SrAu<sub>2</sub>Al<sub>2</sub> (#139) / DFT-r2SCAN / formation energy -0.7 eV/atom
LiPt4Be2 (P4/mmm) / DFT-r2SCAN / formation energy -0.6 eV/atom
Y<sub>3</sub>Sc<sub>2</sub>Ge<sub>3</sub> (#8) / DFT-r2SCAN / formation energy -0.9 eV/atom
IrSn<sub>3</sub>As<sub>3</sub> (#8) / r2SCAN+rVV10 / formation energy -0.2 eV/atom
PTeBr<sub>9</sub> (#46) / r2SCAN+D4 / formation energy -0.4 eV/atom
Bi<sub>2</sub>Se<sub>3</sub> (#167) / DFT-r2SCAN / formation energy -0.4 eV/atom [experiment: Bi2Se3 (R-3m): formation enthalpy -140.2 kJ/mol (298 K)]
Na13Sn3Se2 (I4/mmm) / DFT-r2SCAN / formation energy -0.5 eV/atom
calcite-type ScBO<sub>3</sub> (#167) / r2SCAN+rVV10 / formation energy -3.3 eV/atom
BaPdF4 (I4/mcm) / DFT-r2SCAN / formation energy -2.8 eV/atom
Na<sub>2</sub>PbTeO<sub>6</sub> (#148) / DFT-HSE06 / formation energy -1.2 eV/atom
Li2MgSi (P63mc) / DFT-r2SCAN / formation energy -0.3 eV/atom
Li2CoRhS4 (P2/m) / DFT-r2SCAN / formation energy -0.9 eV/atom